Simulation summary

At the SCAN+rVV10 level, Ga2At3 [I41/amd] (-1.5% biaxial strain in the (110) plane) shows an energy difference ΔE with respect to the unstrained lattice of 1.281 meV atom⁻¹ and a mean in-plane stress σ_∥ (positive = tensile) of -0.492 GPa.

According to rigid-ion Morse (force field), B1 MgO (+1.6% uniaxial strain along [110]) has an energy difference ΔE with respect to the unstrained lattice of 1.873 meV atom⁻¹ and a uniaxial tensile stress (negative in compression) of 3.892 GPa.

According to DFT-LDA, InTe [R3m] (-4.5% biaxial strain in the (0001) plane) has an energy difference ΔE with respect to the unstrained lattice of 31.97 meV atom⁻¹ and a mean in-plane stress σ_∥ (positive = tensile) of -3.553 GPa.

According to Tersoff (force field), GeSi3 [P-4m2] (+2.4% uniaxial strain along [100], other dimensions held) has an energy difference ΔE with respect to the unstrained lattice of 6.304 meV atom⁻¹ and a uniaxial tensile stress (negative in compression) of 4.032 GPa.

According to r2SCAN meta-GGA, orthorhombic MgSiN2 (+2.25% biaxial strain in the (100) plane, other dimensions held) has an energy difference ΔE with respect to the unstrained lattice of 14.36 meV atom⁻¹ and a mean in-plane stress σ_∥ (positive = tensile) of 9.219 GPa.

At the DFT-LDA level, LiHfIrGe [F-43m] (+4.5% shear strain between [001] and [110]) shows an energy difference ΔE with respect to the unstrained lattice of 10.43 meV atom⁻¹ and a σ_shear of 5.130 GPa.

According to PET-OMAD-S (machine-learned potential), CuSi2P3 [Imm2] (-3% biaxial strain in the (100) plane, other dimensions held) has an energy difference ΔE with respect to the unstrained lattice of 24.82 meV atom⁻¹ and a mean in-plane stress σ_∥ (positive = tensile) of -8.007 GPa.

At the rev-vdW-DF2 level, Bi2S3 [R-3c] (+1.6% uniaxial strain along [0001]) shows an energy difference ΔE with respect to the unstrained lattice of 0.531 meV atom⁻¹ and a uniaxial tensile stress (negative in compression) of 0.379 GPa.

According to DFT (PBEsol), Na2TaBiO6 [R3] (-0.8% biaxial strain in the (0001) plane) has an energy difference ΔE with respect to the unstrained lattice of 1.095 meV atom⁻¹ and a mean in-plane stress σ_∥ (positive = tensile) of -1.768 GPa.

At the DFT (PBEsol) level, CdCN2 [I-42d] (+1.5% biaxial strain in the (100) plane, other dimensions held) shows an energy difference ΔE with respect to the unstrained lattice of 3.866 meV atom⁻¹ and a mean in-plane stress σ_∥ (positive = tensile) of 2.431 GPa.

According to MS-PBEl, MgZn2SeTe2 [P3m1] (+3.6% uniaxial strain along [0001]) has an energy difference ΔE with respect to the unstrained lattice of 6.888 meV atom⁻¹ and a uniaxial tensile stress (negative in compression) of 2.291 GPa.

According to MACE-MPA-0 (machine-learned potential), YGe3 [Cmcm] (+1.6% biaxial strain in the (010) plane) has an energy difference ΔE with respect to the unstrained lattice of 4.800 meV atom⁻¹ and a mean in-plane stress σ_∥ (positive = tensile) of 2.224 GPa.

At the DFT-LDA level, Ag2CdGeS4 [I-4] (+2.25% biaxial strain in the (001) plane) shows an energy difference ΔE with respect to the unstrained lattice of 3.679 meV atom⁻¹ and a mean in-plane stress σ_∥ (positive = tensile) of 1.189 GPa.

At the rigid-ion Morse (force field) level, Mg2SiO4 [P-3m1] (+0.5% biaxial strain in the (0001) plane) shows an energy difference ΔE with respect to the unstrained lattice of 0.341 meV atom⁻¹ and a mean in-plane stress σ_∥ (positive = tensile) of 1.003 GPa.

At the r2SCAN+D3(BJ) level, Hg3Zn2Te5 [I-4m2] (-1.2% uniaxial strain along [001]) shows an energy difference ΔE with respect to the unstrained lattice of 0.412 meV atom⁻¹ and a uniaxial tensile stress (negative in compression) of -0.337 GPa.

At the MACE-MPA-0 (machine-learned potential) level, Ti6Al3C2N [Cm] (+2.4% biaxial strain in the (010) plane, other dimensions held) shows an energy difference ΔE with respect to the unstrained lattice of 15.45 meV atom⁻¹ and a mean in-plane stress σ_∥ (positive = tensile) of 7.101 GPa.

According to SevenNet-0 (machine-learned potential), Mg2CoSn [P63/mmc] (+1% uniaxial strain along [11-20]) has an energy difference ΔE with respect to the unstrained lattice of 0.360 meV atom⁻¹ and a uniaxial tensile stress (negative in compression) of 0.603 GPa.

At the DFT (PBEsol) level, CuF3 [R-3c] (-1.2% biaxial strain in the (10-10) plane) shows an energy difference ΔE with respect to the unstrained lattice of 1.127 meV atom⁻¹ and a mean in-plane stress σ_∥ (positive = tensile) of -1.273 GPa.

At the DFT-LDA level, AuGaSe2 [P42/m] (+2% biaxial strain in the (110) plane, other dimensions held) (remark: doubtful: it relaxed to a cell whose proportions differ from the given one's by over 8%) shows an energy difference ΔE with respect to the unstrained lattice of 2.927 meV atom⁻¹ and a mean in-plane stress σ_∥ (positive = tensile) of 0.930 GPa.

According to DFT (PBEsol), GeSi3C4 [P-4m2] (+1.5% uniaxial strain along [001]) has an energy difference ΔE with respect to the unstrained lattice of 2.274 meV atom⁻¹ and a uniaxial tensile stress (negative in compression) of 4.596 GPa.

According to DFT-LDA, CsAgHfF6 [P312] (+6.75% shear strain between [1-100] and [11-20]) has an energy difference ΔE with respect to the unstrained lattice of 0.262 meV atom⁻¹ and a σ_shear of 0.128 GPa.

According to DFT-LDA, ordered Sc0.25Ga0.5Al0.25N [P3m1] (-3% biaxial strain in the (0001) plane) has an energy difference ΔE with respect to the unstrained lattice of 25.80 meV atom⁻¹ and a mean in-plane stress σ_∥ (positive = tensile) of -12.30 GPa.

According to r2SCAN meta-GGA, rhombohedral Al4C3 (+2% biaxial strain in the (10-10) plane) has an energy difference ΔE with respect to the unstrained lattice of 10.38 meV atom⁻¹ and a mean in-plane stress σ_∥ (positive = tensile) of 7.101 GPa.

At the MEAM (force field) level, Si5C [P-6m2] (-3% uniaxial strain along [1-100]) shows an energy difference ΔE with respect to the unstrained lattice of 7.908 meV atom⁻¹ and a uniaxial tensile stress (negative in compression) of -5.983 GPa.

According to DFT (PBEsol), InGa2Al3As4Sb2 [Cm] (-1.5% uniaxial strain along [100]) has an energy difference ΔE with respect to the unstrained lattice of 1.562 meV atom⁻¹ and a uniaxial tensile stress (negative in compression) of -1.298 GPa.

At the PET-OMat-S (machine-learned potential) level, ordered Hg0.4Cd0.6S0.8Se0.2 [R3m] (+2% biaxial strain in the (0001) plane) shows an energy difference ΔE with respect to the unstrained lattice of 5.868 meV atom⁻¹ and a mean in-plane stress σ_∥ (positive = tensile) of 1.694 GPa.

According to LDA+U, TiO2 [Pna21] (+2% uniaxial strain along [010], other dimensions held) has an energy difference ΔE with respect to the unstrained lattice of 3.314 meV atom⁻¹ and a uniaxial tensile stress (negative in compression) of 2.167 GPa.

According to AM05, Pb5SnS5Se [P3m1] (+2.4% biaxial strain in the (0001) plane) has an energy difference ΔE with respect to the unstrained lattice of 7.215 meV atom⁻¹ and a mean in-plane stress σ_∥ (positive = tensile) of 1.849 GPa.

According to r2SCAN meta-GGA, SnSi2 [I41/amd] (-2.25% biaxial strain in the (001) plane, other dimensions held) has an energy difference ΔE with respect to the unstrained lattice of 13.82 meV atom⁻¹ and a mean in-plane stress σ_∥ (positive = tensile) of -4.209 GPa.

At the r2SCAN+rVV10 level, Hg4CdSeTe4 [R3m] (+2.4% shear strain between [11-20] and [0001]) shows an energy difference ΔE with respect to the unstrained lattice of 0.648 meV atom⁻¹ and a σ_shear of 0.261 GPa.

At the rigid-ion Morse (force field) level, ordered Mg0.5Zn0.5O [Pmmn] (+3% biaxial strain in the (100) plane) shows an energy difference ΔE with respect to the unstrained lattice of 17.70 meV atom⁻¹ and a mean in-plane stress σ_∥ (positive = tensile) of 9.748 GPa.

According to DFT (PBEsol), ZnS [P63mc] (+3% biaxial strain in the (0001) plane, other dimensions held) has an energy difference ΔE with respect to the unstrained lattice of 19.10 meV atom⁻¹ and a mean in-plane stress σ_∥ (positive = tensile) of 4.971 GPa.